Computed values

ωB97M-V/SMD//B3LYP-D4 gives Si-Si bond cleavage in SiF3-SiH(SiH3)2 (a cluster model of silicon) by F⁻ in aqueous solution (3 additional explicit water molecules, 1 M etchant, associative mechanism) (remark: this method missed its lab check) a relative electronic energy of the first intermediate (adduct, separated reactants = 0) of -100.7 kJ/mol, a TS2 electronic energy referenced to the free reactants (Si-O bond-forming step) of -83.4 kJ/mol, an E_el(INT2, adduct) − E_el(separated reactants) of -97.2 kJ/mol, an electronic energy of the third transition state relative to the separated reactants (Si-Si breaks) of -51.5 kJ/mol, an electronic reaction energy from the separated reactants to the third intermediate, bond broken, new group on the center of -62.1 kJ/mol and an electronic energy of transition state 4 (2 H transfers) vs. separated reactants of -57.9 kJ/mol.